Relaxed structures from a DFT study of Ca on La's site next to interstitial H in LaAlO3 (R-3c)

They can include metastable forms and reference structures, such as a clean host or a free molecule. Learned potentials proposed many of the starting structures, and made any amorphous part.

A periodic cell (Al32CaHLa31O96, charge -2), relaxed in DD-r2SCAN (22.6% exact exchange):
161
Lattice="0 0 -13.0462 0 -12.3347 4.3487 -10.6821 6.1673 4.3487" pbc="T T T"
O -1.164 -0.696 -11.69
Al -0.001 -6.151 -10.875
La -2.67 -4.62 -9.783
O -0.159 -4.63 -9.773
O -1.363 -2.265 -9.675
O -2.835 -0.027 -9.737
Al -5.341 -3.087 -8.693
Al -0.005 -3.089 -8.691
Al -8.023 1.547 -8.689
Al -2.671 1.534 -8.708
O -1.335 -8.579 -7.685
O -4.026 -3.982 -7.66
O -6.701 0.654 -7.664
O -1.342 0.67 -7.656
O -9.294 5.289 -7.71
O -4.03 -8.369 -7.556
O -2.499 -6.178 -7.603
La -0.003 -6.174 -7.611
La -8.009 -1.536 -7.61
O -5.162 -1.546 -7.599
La -2.667 -1.545 -7.617
O -7.829 3.073 -7.589
La -5.337 3.081 -7.614
O -1.33 -3.775 -7.523
O -6.698 -3.733 -7.549
O -9.36 0.881 -7.545
O -4.019 0.881 -7.536
Al -0.012 -9.264 -6.531
Al -8.009 -4.627 -6.521
Al -2.673 -4.635 -6.517
Al -5.344 0.002 -6.516
Al -0.001 0.001 -6.505
O -1.322 -10.133 -5.49
La -2.678 -7.751 -5.464
O -3.991 -5.509 -5.494
O -6.667 -0.885 -5.502
O -1.334 -0.863 -5.48
O -9.358 3.769 -5.504
O -4.018 -9.926 -5.357
O -5.506 -7.713 -5.439
O -0.188 -7.713 -5.438
O -6.647 -5.291 -5.383
O -1.339 -5.29 -5.356
La -10.68 -3.059 -5.435
O -8.17 -3.086 -5.425
La -5.343 -3.079 -5.424
O -2.844 -3.078 -5.449
La -0.014 -3.081 -5.423
O -9.329 -0.659 -5.379
O -3.999 -0.65 -5.361
La -8.021 1.545 -5.439
O -5.533 1.548 -5.442
Al -5.335 -6.173 -4.352
Al -0.013 -6.17 -4.349
Al -8.004 -1.536 -4.342
Al -2.679 -1.54 -4.336
O -3.989 2.229 -3.386
O -2.499 -9.25 -3.27
La -0.002 -9.256 -3.266
O -4.003 -7.04 -3.336
O -10.473 -4.625 -3.259
La -8.012 -4.635 -3.266
O -5.187 -4.634 -3.266
La -2.681 -4.642 -3.272
O -6.688 -2.41 -3.311
O -1.344 -2.44 -3.345
O -7.841 0.007 -3.269
O -9.342 2.218 -3.334
O -6.659 -6.848 -3.189
O -1.352 -6.823 -3.197
O -9.353 -2.197 -3.192
O -4.034 -2.243 -3.237
La -5.307 0.005 -3.225
O -2.523 -0.008 -3.228
La -0.034 0.007 -3.208
O -6.671 2.418 -3.176
O -10.52 4.619 -3.243
Al -8.008 -7.708 -2.175
Al -2.672 -7.707 -2.183
Al -5.336 -3.081 -2.171
Al -0.01 -3.073 -2.166
Al -8.02 1.539 -2.172
Al -2.672 1.534 -2.174
Ca -2.651 -1.821 -1.28
O -4.013 -8.576 -1.178
O -1.332 -3.982 -1.165
O -9.373 0.663 -1.169
O -4.173 0.871 -1.209
La -2.67 -10.79 -1.081
O -0.16 -10.784 -1.094
La -10.68 -6.161 -1.063
O -8.17 -6.158 -1.093
La -5.342 -6.155 -1.085
O -2.843 -6.179 -1.077
La -0.014 -6.156 -1.087
O -6.675 -3.943 -1.149
La -8.01 -1.535 -1.082
O -5.489 -1.532 -1.08
O -0.201 -1.531 -1.08
O -8.201 3.085 -1.081
La -5.339 3.069 -1.079
O -6.685 -8.374 -1.001
O -1.317 -8.365 -1.048
O -4.023 -3.803 -1.037
O -9.34 -3.742 -1.01
O -6.741 0.848 -1.003
H -2.594 -0.258 -0.186
Al -5.341 -9.249 -0.003
Al -0.005 -9.249 -0.005
Al -8.005 -4.619 0.005
Al -2.679 -4.615 -0.001
Al -5.345 -0.001 0
Al -0.01 -0.009 -0.005
O -6.68 -5.508 1.014
O -1.348 -5.479 1.028
O -9.385 -0.893 1.025
La -2.67 1.377 0.973
O -6.697 3.762 1.026
O -1.373 -9.898 1.089
La -8.008 -7.708 1.095
O -5.162 -7.702 1.082
La -2.668 -7.718 1.088
O -7.841 -3.091 1.1
O -2.523 -3.057 1.071
La -5.308 -3.049 1.081
La -0.033 -3.031 1.078
O -6.75 -0.663 1.124
O -10.5 1.542 1.091
La -8.001 1.54 1.088
O -5.235 1.55 1.097
O -9.342 -5.299 1.165
O -4.012 -5.28 1.166
O -4.176 -0.859 1.223
O -9.364 3.975 1.164
Al -5.344 -6.162 2.176
Al -8.019 -1.542 2.173
Al -2.672 -1.545 2.168
Al -5.342 3.075 2.17
O -1.159 -11.282 3.24
O -2.835 -9.214 3.22
O -6.687 -7.036 3.184
O -1.329 -7.022 3.195
O -3.979 -2.464 3.233
O -9.328 -2.42 3.21
La -5.34 0.003 3.249
O -6.684 2.217 3.209
O -9.346 -6.833 3.334
O -4.006 -6.824 3.333
La -8.021 -4.629 3.267
O -5.533 -4.629 3.269
O -6.659 -2.19 3.325
O -8.2 0.007 3.26
O -9.351 2.434 3.341
La -8.016 4.626 3.263
Al -2.671 -7.723 4.346
Al -8.022 -7.701 4.352
O -7.829 -6.154 5.423
La -5.337 -6.174 5.435
O -9.37 -3.957 5.389
O -10.52 -1.528 5.427
O -9.285 -5.532 7.555

A periodic cell (Al32CaHLa31O96), relaxed in r2SCAN:
161
Lattice="0 0 -13.1111 0 -12.3986 4.3704 -10.7375 6.1993 4.3704" pbc="T T T"
Al -0.001 -6.194 -10.925
Al -5.365 3.099 -10.924
La -0.009 -0.002 -9.851
La -0.005 -9.292 -9.824
O -1.251 -7.106 -9.813
O -0.149 -4.647 -9.832
O -3.937 -2.467 -9.815
O -1.258 -2.19 -9.844
La -5.366 -0.001 -9.829
O -2.837 -0.005 -9.822
O -6.61 2.188 -9.81
Al -5.367 -3.097 -8.735
Al -0.002 -3.098 -8.747
Al -8.045 1.55 -8.729
Al -2.686 1.551 -8.741
O -1.429 -3.736 -7.656
La -2.684 -1.549 -7.654
O -4.124 0.923 -7.664
O -9.505 5.24 -7.697
O -1.434 -8.672 -7.64
O -2.536 -6.202 -7.637
La -0.003 -6.2 -7.646
O -4.111 -4.005 -7.621
La -8.052 -1.552 -7.643
O -5.217 -1.547 -7.648
O -6.807 0.624 -7.633
O -1.434 0.638 -7.63
O -7.879 3.086 -7.629
La -5.367 3.099 -7.643
Al -0.002 -9.303 -6.557
Al -8.047 -4.647 -6.555
Al -5.374 0.003 -6.555
Al -0.001 -0.002 -6.559
Al -8.062 4.64 -6.566
Al -2.678 -4.646 -6.542
O -3.93 -9.933 -5.48
La -2.683 -7.75 -5.465
La -8.025 -7.733 -5.461
O -5.511 -7.745 -5.464
O -0.159 -7.75 -5.462
O -6.627 -5.294 -5.473
O -1.245 -5.284 -5.472
O -8.204 -3.108 -5.456
La -5.368 -3.101 -5.453
O -9.302 -0.636 -5.479
O -3.938 -0.62 -5.494
La -8.054 1.55 -5.464
O -5.531 1.554 -5.467
O -9.313 3.742 -5.457
O -1.249 -10.216 -5.449
O -3.936 -5.554 -5.44
O -2.804 -3.097 -5.431
O -6.617 -0.922 -5.447
O -1.248 -0.922 -5.444
Al -5.37 -6.199 -4.368
Al 0 -6.196 -4.37
Al -8.051 -1.549 -4.366
Al -2.739 -1.511 -4.391
Al -5.37 3.095 -4.368
O -2.532 -9.293 -3.282
La 0.001 -9.303 -3.287
O -4.113 -7.102 -3.264
O -6.807 -6.843 -3.297
O -1.432 -6.825 -3.281
O -10.571 -4.665 -3.271
O -5.227 -4.655 -3.271
La -8.06 -4.648 -3.277
O -6.814 -2.468 -3.251
O -9.492 -2.184 -3.291
O -4.15 -2.185 -3.334
O -7.901 0.001 -3.278
La -5.355 -0.01 -3.251
O -2.512 -0.008 -3.287
O -9.485 2.194 -3.262
O -4.111 2.173 -3.272
O -6.8 2.465 -3.284
O -10.588 4.647 -3.277
La -8.054 4.648 -3.284
La -2.725 -4.677 -3.24
O -1.461 -2.447 -3.248
H -1.337 -1.839 -2.483
Al -2.687 -7.752 -2.183
Al -5.35 -3.088 -2.178
Al -8.049 1.547 -2.187
Al -2.68 1.515 -2.175
O -0.298 -1.556 -1.183
La -2.681 -10.839 -1.086
O -0.139 -10.846 -1.094
O -3.941 -8.666 -1.084
O -6.628 -8.373 -1.09
O -1.258 -8.393 -1.105
O -8.224 -6.193 -1.122
La -5.373 -6.197 -1.084
O -2.846 -6.205 -1.088
O -1.209 -4.076 -1.096
O -6.617 -4.013 -1.072
O -9.305 -3.726 -1.101
O -3.922 -3.729 -1.116
La -8.049 -1.553 -1.095
O -5.519 -1.548 -1.085
O -9.305 0.634 -1.085
O -3.941 0.644 -1.064
O -6.626 0.912 -1.099
La -10.717 3.099 -1.121
O -8.206 3.099 -1.09
Ca -2.878 -1.517 -0.858
Al 0 -9.29 -0.003
Al -8.058 -4.65 -0.006
Al -2.684 -4.632 -0.011
Al -5.368 0.002 0.003
Al -0.048 -0.02 -0.034
Al -8.055 4.649 0.002
O -1.423 -9.943 1.075
O -5.209 -7.756 1.1
La -2.686 -7.753 1.1
O -6.807 -5.574 1.098
O -1.443 -5.561 1.114
O -9.486 -5.291 1.074
O -4.125 -5.283 1.077
O -7.905 -3.106 1.1
La -5.369 -3.103 1.09
O -2.541 -3.1 1.095
La -0.041 -3.1 1.085
O -9.487 -0.913 1.102
O -4.132 -0.911 1.126
O -6.805 -0.64 1.079
O -1.442 -0.63 1.091
La -8.025 1.539 1.082
La -2.688 1.54 1.078
O -10.568 1.565 1.082
O -5.233 1.55 1.098
O -6.806 3.739 1.111
O -9.502 4.017 1.088
Al -5.368 -6.202 2.186
Al -8.054 -1.548 2.185
Al -2.689 -1.55 2.188
Al -10.65 3.025 2.232
O -1.242 -11.427 3.28
La -5.357 -9.303 3.274
O -2.843 -9.286 3.263
O -6.62 -7.114 3.29
O -9.304 -6.836 3.264
O -3.936 -6.826 3.271
La -8.044 -4.645 3.267
O -5.521 -4.65 3.28
La -2.685 -4.649 3.275
O -9.309 -2.454 3.29
O -6.625 -2.187 3.269
La -10.736 -0.03 3.288
O -8.204 0.009 3.273
O -9.273 2.489 3.293
Al -2.686 -7.749 4.371
O -4.12 -8.386 5.447
La -10.704 -6.126 5.446
O -9.491 0.917 5.448
O -7.902 -6.193 5.455
La -5.363 -6.196 5.458
O -9.472 -3.995 5.47
O -6.796 -3.736 5.455
O -10.594 -1.545 5.461
O -9.321 -5.585 7.635

A periodic cell (Al32CaHLa31O96, charge -2), relaxed in r2SCAN:
161
Lattice="0 0 -13.1111 0 -12.3986 4.3704 -10.7375 6.1993 4.3704" pbc="T T T"
O -1.172 -0.692 -11.748
Al -0.002 -6.183 -10.929
O -0.175 -4.654 -9.821
La -2.684 -4.644 -9.832
O -2.864 -0.027 -9.787
O -1.367 -2.266 -9.719
Al -2.685 1.542 -8.751
Al -5.369 -3.103 -8.736
Al -0.005 -3.105 -8.734
Al -8.064 1.554 -8.733
O -9.345 5.306 -7.752
O -1.346 -8.635 -7.727
O -4.05 -4.013 -7.702
La -2.68 -1.554 -7.654
O -6.739 0.646 -7.707
O -1.353 0.662 -7.697
La -5.363 3.097 -7.652
O -4.054 -8.403 -7.59
O -2.497 -6.21 -7.641
La -0.002 -6.206 -7.649
O -1.341 -3.783 -7.556
O -6.736 -3.741 -7.583
O -5.173 -1.554 -7.637
La -8.05 -1.544 -7.648
O -9.412 0.897 -7.578
O -4.044 0.897 -7.571
O -7.854 3.088 -7.627
Al -0.012 -9.311 -6.563
Al -8.051 -4.651 -6.553
Al -2.687 -4.658 -6.549
Al -5.372 0.001 -6.549
Al -0.002 0.001 -6.537
O -1.325 -10.198 -5.522
O -5.549 -7.754 -5.465
La -2.693 -7.789 -5.49
O -0.205 -7.754 -5.464
O -4.008 -5.549 -5.525
La -10.736 -3.075 -5.462
O -8.226 -3.103 -5.451
La -5.372 -3.095 -5.451
O -2.874 -3.094 -5.475
O -6.698 -0.902 -5.534
O -1.337 -0.879 -5.511
La -8.064 1.553 -5.466
O -5.577 1.556 -5.469
O -9.403 3.778 -5.536
O -4.034 -9.968 -5.382
O -6.679 -5.309 -5.407
O -1.343 -5.306 -5.379
La -0.016 -3.097 -5.45
O -9.374 -0.653 -5.403
O -4.016 -0.642 -5.385
Al -5.362 -6.205 -4.373
Al -0.013 -6.202 -4.37
Al -8.046 -1.545 -4.364
Al -2.693 -1.548 -4.357
O -4.027 -7.087 -3.356
O -1.356 -2.462 -3.363
O -9.393 2.219 -3.354
O -4.013 2.23 -3.406
O -2.497 -9.298 -3.288
La -0.001 -9.304 -3.282
La -8.052 -4.659 -3.282
O -5.198 -4.657 -3.283
La -2.694 -4.663 -3.286
O -10.514 -4.649 -3.276
O -6.727 -2.434 -3.331
O -7.866 0.008 -3.286
O -10.559 4.643 -3.259
O -6.696 -6.872 -3.202
O -1.363 -6.846 -3.209
O -9.406 -2.197 -3.203
O -4.059 -2.24 -3.247
La -5.335 0.005 -3.243
O -2.521 -0.008 -3.245
La -0.032 0.006 -3.225
O -6.709 2.442 -3.187
Al -8.049 -7.748 -2.186
Al -2.686 -7.747 -2.194
Al -5.364 -3.096 -2.181
Al -0.01 -3.088 -2.176
Al -8.063 1.547 -2.183
Al -2.687 1.542 -2.186
Ca -2.666 -1.821 -1.281
O -4.03 -8.632 -1.188
O -6.706 -3.975 -1.159
O -1.337 -4.01 -1.174
O -9.419 0.655 -1.179
O -4.191 0.859 -1.221
La -2.685 -10.846 -1.087
O -0.175 -10.841 -1.099
O -1.321 -8.398 -1.05
La -10.736 -6.194 -1.068
O -8.227 -6.19 -1.098
La -5.371 -6.186 -1.09
O -2.872 -6.21 -1.082
La -0.015 -6.188 -1.092
La -8.053 -1.543 -1.087
O -5.535 -1.541 -1.085
O -0.217 -1.54 -1.084
O -8.259 3.1 -1.086
La -5.366 3.081 -1.085
O -6.717 -8.407 -1.002
O -9.385 -3.751 -1.013
O -4.04 -3.811 -1.038
O -6.774 0.864 -1.003
H -2.603 -0.25 -0.18
Al -5.369 -9.296 -0.004
Al -0.004 -9.297 -0.005
Al -8.046 -4.643 0.004
Al -2.694 -4.638 0
Al -5.374 -0.002 -0.001
Al -0.009 -0.011 -0.005
O -6.719 -5.547 1.016
O -1.358 -5.518 1.029
O -9.436 -0.909 1.027
La -2.682 1.393 0.985
O -6.735 3.77 1.028
O -1.383 -9.939 1.099
La -2.681 -7.757 1.094
La -8.049 -7.748 1.101
O -5.173 -7.741 1.087
O -7.866 -3.106 1.104
La -5.335 -3.066 1.086
O -2.521 -3.073 1.076
La -0.032 -3.046 1.083
O -6.787 -0.655 1.134
La -8.042 1.549 1.093
O -10.54 1.551 1.096
O -5.245 1.557 1.101
O -9.395 -5.315 1.173
O -4.036 -5.297 1.176
O -4.196 -0.876 1.218
O -9.416 4.007 1.173
Al -5.371 -6.195 2.187
Al -8.061 -1.551 2.184
Al -2.685 -1.554 2.179
Al -5.37 3.091 2.181
O -2.863 -9.264 3.237
O -6.717 -7.086 3.196
O -1.333 -7.069 3.207
O -3.997 -2.486 3.244
O -9.373 -2.444 3.222
O -6.716 2.217 3.221
O -1.165 -11.339 3.258
La -8.063 -4.653 3.283
O -5.576 -4.654 3.287
O -6.69 -2.191 3.345
O -8.258 0.006 3.277
La -5.367 0.002 3.264
La -8.058 4.649 3.279
O -9.39 -6.857 3.353
O -4.023 -6.849 3.353
O -9.396 2.457 3.362
Al -2.685 -7.762 4.368
Al -8.063 -7.742 4.373
O -7.855 -6.186 5.449
O -9.422 -3.988 5.413
La -5.363 -6.207 5.462
O -10.56 -1.536 5.453
O -9.331 -5.572 7.588

A periodic cell (Al32CaHLa31O96, charge +1, net moment 1 μB), relaxed in HSEsol:
161
Lattice="0 0 -12.9794 0 -12.2856 4.3265 -10.6397 6.1428 4.3265" pbc="T T T"
La -2.635 1.519 -11.893
Al -2.66 -1.537 -10.807
O -0.125 -4.575 -9.774
O -2.795 0.02 -9.758
O -1.234 -7.013 -9.678
La -2.658 -4.609 -9.733
O -3.888 -2.413 -9.68
O -1.237 -2.144 -9.727
La -5.312 -0.003 -9.733
La 0 0 -9.75
O -6.531 2.183 -9.704
Al -2.661 1.536 -8.656
Al -2.661 -7.678 -8.648
Al -5.317 -3.069 -8.648
Al -0.01 -3.072 -8.645
Al -7.969 1.53 -8.645
O -1.425 -8.621 -7.571
La -5.31 -6.141 -7.576
La -0.004 -6.143 -7.566
O -4.084 -3.994 -7.551
O -1.431 -3.746 -7.619
La -2.666 -1.541 -7.593
O -6.749 0.595 -7.57
O -4.095 0.889 -7.617
La -5.322 3.074 -7.571
O -9.421 5.164 -7.627
O -2.524 -6.177 -7.516
O -5.177 -1.559 -7.529
O -1.435 0.609 -7.545
O -7.82 3.027 -7.51
Al -7.964 -4.602 -6.483
Al -2.652 -4.605 -6.479
Al -5.327 0.006 -6.491
Al -7.987 4.602 -6.496
O -5.473 1.571 -5.454
O -1.228 -10.099 -5.364
O -3.882 -9.826 -5.429
La -7.936 -7.664 -5.398
O -5.443 -7.652 -5.444
La -2.656 -7.675 -5.412
O -0.146 -7.649 -5.448
O -9.216 -5.51 -5.385
O -3.885 -5.468 -5.35
O -6.551 -5.226 -5.416
O -1.222 -5.204 -5.403
O -8.105 -3.055 -5.433
La -5.335 -3.076 -5.41
La -10.623 -3.047 -5.386
O -2.755 -3.028 -5.438
O -6.552 -0.879 -5.363
O -9.214 -0.618 -5.419
O -3.895 -0.576 -5.414
La -7.986 1.542 -5.411
O -9.226 3.757 -5.347
O -1.259 -0.795 -5.248
Al -2.736 -1.542 -4.362
Al -5.315 -6.14 -4.324
Al -7.978 -1.535 -4.323
Al -5.324 3.069 -4.326
O -6.747 -6.809 -3.294
O -1.424 -6.795 -3.277
O -9.41 -2.195 -3.287
O -4.115 -2.185 -3.326
O -6.749 2.414 -3.285
O -2.525 -9.237 -3.211
O -4.077 -7.053 -3.238
O -10.48 -4.653 -3.193
La -2.699 -4.651 -3.2
La -7.981 -4.606 -3.24
O -5.188 -4.63 -3.204
O -6.752 -2.458 -3.227
O -1.459 -2.458 -3.225
O -7.852 -0.021 -3.211
La -5.35 -0.002 -3.241
O -4.076 2.126 -3.25
O -9.411 2.159 -3.226
La -7.987 4.607 -3.248
O -2.538 -0.071 -3.147
O -10.553 4.568 -3.146
H -1.308 -1.824 -2.482
Al -0.001 -12.268 -2.151
Al -2.662 -7.677 -2.163
Al -10.637 -3.075 -2.161
Al -5.302 -3.059 -2.152
Al -7.976 1.536 -2.165
O -8.133 -6.105 -1.152
O -0.29 -1.507 -1.221
La -2.665 -10.708 -1.122
O -0.103 -10.704 -1.132
O -6.565 -8.272 -1.07
O -1.247 -8.3 -1.084
La -5.327 -6.138 -1.073
O -2.803 -6.125 -1.11
O -9.214 -3.667 -1.076
O -3.88 -3.681 -1.093
La -7.978 -1.539 -1.084
O -5.464 -1.515 -1.108
O -3.847 0.597 -1.097
O -6.537 0.925 -1.095
La -10.609 3.063 -1.093
O -8.112 3.099 -1.115
O -3.903 -8.552 -1.048
O -1.188 -4.007 -1.044
O -6.55 -3.948 -1.033
O -9.205 0.665 -1.037
Ca -2.807 -1.57 -0.799
Al -7.983 -4.609 -0.006
Al -2.657 -4.598 -0.005
Al -10.636 0.002 0.003
Al -5.32 -0.024 -0.005
Al -0.04 -0.018 -0.029
Al -7.978 4.604 0.004
O -1.428 -9.932 1.007
O -9.408 -5.288 1.026
O -4.092 -5.269 1.037
O -6.748 -0.653 1.04
O -9.421 3.944 1.048
O -5.177 -7.711 1.127
La -2.668 -7.67 1.079
O -6.751 -5.544 1.08
O -1.437 -5.536 1.101
La -10.632 -3.074 1.071
O -7.845 -3.106 1.131
La -5.324 -3.086 1.081
O -2.524 -3.101 1.128
La -0.03 -3.085 1.086
O -9.404 -0.933 1.08
O -4.098 -0.928 1.106
O -1.432 -0.654 1.053
O -10.476 1.516 1.12
La -7.955 1.52 1.074
O -5.146 1.511 1.067
O -6.742 3.679 1.088
Al -2.638 -10.723 2.184
Al -5.319 -6.143 2.163
Al -0.004 -6.144 2.166
Al -7.979 -1.531 2.165
Al -10.552 2.994 2.217
La -5.326 -9.193 3.238
O -2.815 -9.179 3.198
O -3.894 -6.744 3.245
La -7.965 -4.593 3.233
O -5.457 -4.579 3.208
O -6.554 -2.142 3.244
O -8.119 0.038 3.197
O -1.206 -11.28 3.253
O -6.554 -7.016 3.289
O -9.222 -6.751 3.251
O -9.213 -2.392 3.295
La -10.635 -0.031 3.255
O -9.175 2.496 3.275
Al -10.638 -3.067 4.319
O -4.088 -8.328 5.362
O -7.854 -6.165 5.441
La -10.537 -6.072 5.418
O -9.386 -3.972 5.416
O -6.741 -3.73 5.37
La -7.983 -1.538 5.41
O -9.413 0.866 5.359
O -10.533 -1.574 5.451
Al -5.302 -9.215 6.48

A periodic cell (Al32CaHLa31O96), relaxed in HSEsol:
161
Lattice="0 0 -12.9794 0 -12.2856 4.3265 -10.6397 6.1428 4.3265" pbc="T T T"
Al -0.001 -6.138 -10.815
Al -5.316 3.07 -10.814
La -0.01 -0.003 -9.752
La -0.004 -9.205 -9.725
O -1.235 -7.045 -9.713
O -0.156 -4.602 -9.737
O -3.897 -2.449 -9.714
O -1.244 -2.162 -9.742
La -5.317 -0.001 -9.73
O -2.819 -0.003 -9.725
O -6.546 2.164 -9.71
Al -0.002 -3.07 -8.658
Al -2.661 1.537 -8.653
Al -5.318 -3.068 -8.648
Al -7.971 1.536 -8.641
O -1.425 -8.603 -7.565
O -2.505 -6.149 -7.557
La -0.003 -6.144 -7.569
O -1.42 -3.699 -7.581
La -7.979 -1.54 -7.566
O -5.161 -1.536 -7.567
La -2.66 -1.535 -7.576
O -6.749 0.608 -7.558
O -1.425 0.624 -7.554
O -4.091 0.92 -7.588
O -9.422 5.18 -7.626
O -4.078 -3.978 -7.546
O -7.798 3.055 -7.548
Al -0.002 -9.219 -6.491
Al -7.974 -4.605 -6.489
Al -2.654 -4.604 -6.476
Al -5.325 0.003 -6.489
Al -0.001 -0.003 -6.493
Al -7.989 4.598 -6.501
O -1.233 -10.129 -5.393
O -3.89 -9.833 -5.424
La -7.949 -7.662 -5.407
O -5.468 -7.672 -5.413
La -2.659 -7.679 -5.41
O -0.167 -7.677 -5.411
O -3.896 -5.508 -5.384
O -6.563 -5.237 -5.417
O -1.23 -5.226 -5.415
O -8.136 -3.078 -5.403
La -5.318 -3.073 -5.399
O -2.786 -3.067 -5.379
O -6.552 -0.919 -5.39
O -1.232 -0.92 -5.386
O -9.212 -0.622 -5.423
O -3.897 -0.605 -5.438
La -7.98 1.537 -5.409
O -5.489 1.542 -5.415
O -9.225 3.704 -5.401
Al -5.321 -6.143 -4.324
Al 0.001 -6.141 -4.326
Al -7.977 -1.535 -4.323
Al -2.71 -1.498 -4.344
Al -5.322 3.067 -4.324
La 0.001 -9.219 -3.254
O -6.748 -6.777 -3.265
O -9.41 -2.159 -3.26
O -4.117 -2.162 -3.304
O -2.48 -0.008 -3.252
O -6.742 2.448 -3.252
La -7.981 4.605 -3.251
La -5.317 -9.214 -3.239
O -2.501 -9.21 -3.247
O -4.079 -7.045 -3.233
O -1.423 -6.758 -3.25
O -10.465 -4.626 -3.235
La -7.986 -4.605 -3.245
O -5.173 -4.615 -3.235
La -2.699 -4.633 -3.208
O -6.756 -2.454 -3.219
O -1.449 -2.433 -3.214
O -7.82 -0.001 -3.243
La -5.307 -0.01 -3.22
O -4.077 2.145 -3.241
O -9.403 2.165 -3.231
O -10.484 4.602 -3.241
H -1.307 -1.825 -2.445
Al -2.662 -7.681 -2.161
Al -5.303 -3.061 -2.157
Al -7.976 1.533 -2.165
Al -2.655 1.504 -2.154
O -0.317 -1.537 -1.182
La -2.656 -10.74 -1.076
O -0.145 -10.745 -1.086
O -3.902 -8.592 -1.072
O -6.564 -8.287 -1.077
O -1.243 -8.308 -1.093
O -8.158 -6.134 -1.116
La -5.323 -6.14 -1.073
O -2.828 -6.148 -1.08
O -6.554 -3.981 -1.06
O -1.193 -4.046 -1.083
O -9.216 -3.683 -1.088
O -3.884 -3.689 -1.103
La -7.976 -1.539 -1.084
O -5.478 -1.532 -1.077
O -9.216 0.622 -1.074
O -3.903 0.636 -1.052
O -6.563 0.913 -1.086
La -10.62 3.071 -1.109
O -8.14 3.072 -1.081
Ca -2.853 -1.503 -0.851
Al 0 -9.205 -0.003
Al -7.984 -4.608 -0.006
Al -2.659 -4.592 -0.011
Al -5.32 0.002 0.003
Al -0.048 -0.019 -0.034
Al -7.982 4.607 0.002
O -1.414 -9.847 1.063
O -5.154 -7.687 1.092
La -2.662 -7.683 1.089
O -6.749 -5.533 1.085
O -1.434 -5.519 1.102
O -9.404 -5.238 1.061
O -4.091 -5.231 1.064
O -7.824 -3.081 1.093
La -5.32 -3.075 1.079
O -2.511 -3.076 1.09
La -0.042 -3.075 1.074
O -9.405 -0.916 1.089
O -4.101 -0.91 1.117
O -6.748 -0.63 1.066
O -1.431 -0.619 1.082
O -10.46 1.546 1.073
La -7.951 1.525 1.071
O -5.179 1.534 1.091
La -2.664 1.526 1.067
O -6.748 3.696 1.099
O -9.421 3.987 1.076
Al -5.319 -6.146 2.163
Al -7.98 -1.534 2.163
Al -2.665 -1.535 2.167
Al -10.554 2.996 2.207
La -5.309 -9.218 3.241
O -2.825 -9.198 3.226
O -9.215 -6.764 3.233
O -3.897 -6.755 3.24
La -7.971 -4.602 3.234
O -5.479 -4.605 3.244
La -2.66 -4.606 3.242
O -6.561 -2.157 3.238
O -8.138 0.012 3.235
O -1.227 -11.31 3.251
O -6.555 -7.054 3.259
O -9.22 -2.436 3.258
La -10.637 -0.032 3.254
O -9.184 2.48 3.263
Al -2.662 -7.679 4.327
O -4.087 -8.305 5.39
La -10.609 -6.069 5.39
O -7.822 -6.138 5.403
La -5.314 -6.14 5.403
O -9.388 -3.965 5.413
O -6.738 -3.698 5.398
O -10.49 -1.533 5.409
O -9.409 0.913 5.39
O -9.234 -5.54 7.558
